DFT results

Task: estimate the r2SCAN meta-GGA result for the 12 O atoms (those within 4 Å of the defect) at interstitial H (charge -1; as H on metal; nearest metals In at 1.9 Å, In at 2.0 Å, In at 2.2 Å, Zn at 2.9 Å and Ga at 3.2 Å) in non-crystalline In–Ga–Zn oxide with [In]:[Ga]:[Zn] = 2:2:1 (remark: not checked against measurements; a learned potential made the glass; usually not the lowest form at this charge; without the cell's charged background, about 0.2 eV higher per unit of positive charge).
Answer: average defect-induced change in the initial-state O 1s binding energy of the same atoms -0.21 eV

Task: estimate the r2SCAN meta-GGA result for the 12 O atoms (those within 4 Å of the defect) at an O vacancy (charge +2; the missing O was bonded to 1 In, 1 Ga and 1 Zn; nearest metals Zn at 2.2 Å, Ga at 3.0 Å, Zn at 3.4 Å, In at 3.4 Å and Zn at 3.4 Å) in low-density amorphous InGaZnO4 (5.24 g/cm³) (remark: not checked against measurements; a learned potential made the glass; the structure isn't a minimum in HSE06; includes a lasting rearrangement of the glass; without the cell's charged background, about 0.2 eV higher per unit of positive charge).
Answer: average defect-induced change in the initial-state O 1s binding energy of the same atoms -0.02 eV

Task: estimate the r2SCAN meta-GGA result for the 11 O atoms (those within 4 Å of the defect) at an O vacancy holding one H (charge +1; as H on metal; the missing O was bonded to 3 In; nearest metals In at 2.0 Å, In at 2.2 Å, In at 2.5 Å, In at 3.2 Å and In at 3.7 Å) in a-In2O3 (remark: not checked against measurements; a learned potential made the glass; without the cell's charged background, about 0.2 eV higher per unit of positive charge).
Answer: average defect-induced change in the initial-state O 1s binding energy of the same atoms 0.03 eV

Q: What does r2SCAN meta-GGA give for the 9 non-hydroxyl O atoms (those within 4 Å of the defect) at interstitial H (charge -1; as a hydroxyl; nearest metals In at 2.6 Å, Zn at 2.6 Å, In at 2.6 Å, In at 2.6 Å and Zn at 2.7 Å) in non-crystalline In–Ga–Zn oxide with [In]:[Ga]:[Zn] = 2:1:1 (remark: not checked against measurements; a learned potential made the glass; it may ionize in a larger cell; metals trap two of the electrons, and in HSE06 such forms are almost never as stable as charge +1; without the cell's charged background, about 0.2 eV higher per unit of positive charge)?
A: The average defect-induced change in the initial-state O 1s binding energy of the same atoms is -0.05 eV.